Calculated properties

| crystal | symmetry | method | result |
|---|---|---|---|
| Er2CI2 | P-3m1 | r²SCAN+rVV10 | average volume per atom 26 Å³/atom |
| Rb3Tl2PaO6 | P-3m1 | hybrid DFT (HSE06) | calculated band gap 0.0 eV |
| Zr2S3 | P21/m | DFT (r2SCAN) | C46 13.0 GPa |
| La2Ni4AgP3 | P-4m2 | DFT (r2SCAN) | orbital-resolved DOS at EF for La 5d (eV⁻¹ per La atom) 0.44; orbital-resolved DOS at EF for La 4f (eV⁻¹ per La atom) 0.082; orbital-resolved DOS at EF for Ni 3d (eV⁻¹ per Ni atom) 0.62; orbital-resolved DOS at EF for Ag 4d (eV⁻¹ per Ag atom) 0.056; orbital-resolved DOS at EF for P 3p (eV⁻¹ per P atom) 0.32 |
| Mo2O2(PO4)(P2O7) | P-1 | r²SCAN+U | valence band effective density of states Nv at 300 K 2.7e+20 per cm³; valence-band separation Ev1 − Ev2 within the VBM spin channel 0.05 eV; ΔE to VB top of opposite spin 1.41 eV |
| Fe2Pt6Au | C2/m | DFT (r2SCAN) | orbital-resolved DOS at EF for Fe 3d (eV⁻¹ per Fe atom) 0.76; orbital-resolved DOS at EF for Pt 5d (eV⁻¹ per Pt atom) 0.60; orbital-resolved DOS at EF for Au 5d (eV⁻¹ per Au atom) 0.16 |
| Ni3IrGa4 | I4/mmm | DFT (r2SCAN) | hyperbolic window width 0.00 eV; mean imaginary part of the interband dielectric function from 800 to 2500 nm 42 |
| Ba2Pd3Ge5 | Ibam | DFT (r2SCAN) | density of states at the Fermi level 0.46 per eV per atom |
| Ti4MnCo5 | P4/mmm | r²SCAN + SOC | total spin magnetisation (μ₀M_spin) 0.70 T |
| Rb2CuRhBr6 | P-3m1 | r²SCAN+rVV10 | convex hull distance ΔE_hull 19 meV/atom; atomization energy per atom 3.15 eV per atom; volumetric mass density 4.82 g/cc |
| Ti4PdAl | P4/mmm | DFT (r2SCAN) | Ti–Pd nearest-neighbor distance 2.74 angstrom; Ti–Al nearest-neighbor distance 2.77 angstrom |
| BaLaPt2 | P4/mmm | DFT (r2SCAN) | orbital-resolved DOS at EF for Ba 5d (eV⁻¹ per Ba atom) 0.53; orbital-resolved DOS at EF for La 5d (eV⁻¹ per La atom) 0.70; orbital-resolved DOS at EF for La 4f (eV⁻¹ per La atom) 0.059; orbital-resolved DOS at EF for Pt 5d (eV⁻¹ per Pt atom) 0.13 |
| ScHf2Sb | Cmcm | DFT (r2SCAN) | heat of formation -0.6 eV per atom |
| CrB2O6 | Ibam | DFT (r2SCAN) | Cr 3d orbital occupancy per atom 3.9; Cr 3d-band center vs. VBM (occupied states) -4.41 eV; B 2p orbital occupancy per atom 1.0; B 2p-band center vs. VBM (occupied states) -5.59 eV; O 2p orbital occupancy per atom 4.7; O 2p-band center vs. VBM (occupied states) -3.04 eV |
| AgScP2O7 | P21/c | hybrid DFT (HSE06) | calculated smallest direct gap 5.30 eV; calculated energy gap including spin-orbit interaction 5.22 eV |
| YbFe6Ge6 | P6/mmm | DFT (r2SCAN) | real relative permittivity (n² − k²) at 633 nm 6.0; ε2 at 633 nm 22 |
| NaHoS2 | R-3m | DFT (r2SCAN) | VB1–VB2 splitting 0.00 eV |
| CaNiIn4 | Cmcm | DFT (r2SCAN) | bare intraband plasma frequency ħω_p 5.12 eV; smallest principal Drude plasma energy ħω_p 4.23 eV; energy of the lowest-lying plasmon 11.77 eV; plasmonic figure of merit −ε′/ε″ at 633 nm 0.49; solar absorptance of an opaque sample 32 %; light transmittance τv of a 10 nm layer 21 % |
| Pd6InAs | P4/mmm | DFT (r2SCAN) | average atomic basin volume of palladium from Bader analysis 15.7 Å3; average atomic basin volume of indium from Bader analysis 14.6 Å3; average atomic basin volume of arsenic from Bader analysis 15.2 Å3 |
| Ag2HF3 | P-1 | hybrid DFT (HSE06) | calculated smallest direct gap 2.92 eV; calculated energy gap including spin-orbit interaction 2.37 eV; calculated direct gap Eg,dir with spin-orbit coupling included 2.81 eV |
| Mg6AgSn | P-6m2 | DFT (r2SCAN) | density of states at the Fermi level 0.30 per eV per atom |
| Y6RuCl10 | P-1 | hybrid DFT (HSE06) | largest magnitude of the magnetisation integrated over one Ru-centred atomic sphere 0.17 μB |
| NaLaMgWO6 | C2/m | DFT (r2SCAN) | principal EFG component Vzz at the Na site -0.88 ×10²¹ V/m²; ηQ(Na) 0.10; unsigned quadrupole coupling constant (QCC) of Na 2.22 MHz; frequency of the uppermost Na NQR line 1.11 MHz; principal EFG component Vzz at the La site -13.6 ×10²¹ V/m²; ηQ(La) 0.40 |
| Sr3Mg2Au4 | C2/m | DFT (r2SCAN) | C46 -0.5 GPa |
| Dion–Jacobson layered perovskite RbPb2Nb3O10 | - | r²SCAN shifted to the HSE06 gap | static index of refraction (electronic only) 2.22; optical permittivity ε_opt 4.94; refractive index at 589 nm 2.30; long-wavelength refractive-index anisotropy 0.001; optical birefringence at 589 nm 0.013; absorption threshold for vertical transitions at α = 1 μm⁻¹ 3.96 eV |
| cupric fluoborate (Cu(BF4)2) | C2/m | r²SCAN+U+rVV10 | convex hull distance ΔE_hull 35 meV/atom; volumetric mass density 3.19 g/cc |
| YNi4ZnAl2 | R-3m | DFT (r2SCAN) | ħω_p 4.70 eV; r.m.s. Fermi speed 4.80 ×10⁵ m/s; product of resistivity and mean free path 11.6 ×10⁻¹⁶ Ω m²; minimum plasma energy ħω_p 3.69 eV; max. plasma freq. 5.13 eV; electrical resistivity times electron mean free path (ρ·λ) for transport along the best axis 9.47 ×10⁻¹⁶ Ω m² |
| C13H24ClNO | P-1 | r²SCAN+rVV10 | effective hole mass along a direction 26 degrees from the crystallographic b axis 46 m_e |
| ScHf2Sn2 | P4/mbm | DFT (r2SCAN) | ħω_p 2.60 eV; r.m.s. Fermi speed 2.87 ×10⁵ m/s; product of resistivity and mean free path 22.3 ×10⁻¹⁶ Ω m²; minimum plasma energy ħω_p 2.35 eV; max. plasma freq. 3.04 eV; electrical resistivity times electron mean free path (ρ·λ) for transport along the best axis 16.2 ×10⁻¹⁶ Ω m² |
| C9H10N3O9Sm | P-1 | r²SCAN+rVV10 | N 2p orbital occupancy per atom 3.3; N 2p-band center vs. VBM (occupied states) -4.74 eV; H 1s orbital occupancy per atom 0.5; H 1s-band center vs. VBM (occupied states) -6.35 eV |
| Ga2SbS4 | P4/nnc | DFT (r2SCAN) | electron effective mass mn* (density of states) 6.1 m_e; Nc at 300 K 3.8e+20 per cm³; energy separation to the next conduction band 0.00 eV; effective mass of a hole (m*h) 2.4 m_e; density of states effective mass of holes 3.8 m_e; valence band effective density of states Nv at 300 K 1.9e+20 per cm³ |
| Sc2Nb3Si3 | Amm2 | DFT (r2SCAN) | heat of formation -0.7 eV per atom |